Computed values

Crystal  Symmetry  System  Theory  Result
CrB-type NiB  -  +4.5% shear strain between [010] and [100]  LDA (VWN)  density of states within about 0.2 eV of the Fermi level 0.292 states/eV per atom; mean Fermi velocity 4.462 10⁵ m/s
Ga2AlB2P5  R3m  on the lattice of Ga2AlB2As5  DFT-PBEsol  lowest optical phonon at the zone centre (negative if imaginary) 65.52 cm⁻¹